Simulation summary

NiCoB2 in Pmn21 / PBE / formation energy -0.32 eV/atom
Sn2SSe3 in C2/m, -2% biaxial strain in the (100) plane / PBE+D3(BJ) / energy relative to the unstrained cell 7.802 meV/atom / mean in-plane stress, positive in tension -2.598 GPa